Simulation summary

Hf2ZrPdNiCuAl3 (Pm) was studied in BEEF-vdW, where its calculated band gap equals 0.00 eV.